When Si₂Ta₃Zr in Pmc2₁, no. 26 is calculated with PBE, the calculated VBM–CBM gap is 0.00 eV.
When Co₈MoNb₂Ti in P4̄m2, no. 115 (-1% (100) biaxial strain) is calculated with PET-OMat-S (machine-learned potential), the strain-induced change in total energy is 3.088 meV/atom and the mean in-plane stress σ∥ (positive = tensile) is -4.099 GPa.
We ran PBE+D3(BJ) on WReSe2Te2 in P-6m2 and found that its net spin moment is 0.00 μ_B/atom.
When BaSrTi₂O₆ (BST50) in I4mm, no. 107 is calculated with rSCAN (remark: doubtful), the harmonic mean of the directional hole effective masses is 1.197 m₀.
When TiO₂ (titanium dioxide) in P6₂22, no. 180 is calculated with GFN1-xTB (tight binding), the energy difference ΔE with respect to the P3121 phase is 0.00 meV/atom.
We ran PBEsol on HfSi₄Ti₂V in Pmm2, no. 25 and found that its average DOS within approximately ±0.2 eV of the Fermi level is 0.555 states/eV per atom.
We ran PBEsol on InAl3N4 in Cm (remark: doubtful) and found that its harmonic mean of the directional hole effective masses is 0.800 m₀.
When AsBrNa₄ in I4/mmm, no. 139 (-1% (001) biaxial strain) is calculated with LDA, the strain-induced change in total energy is 0.868 meV/atom and the mean in-plane stress σ∥ (positive = tensile) is -0.498 GPa.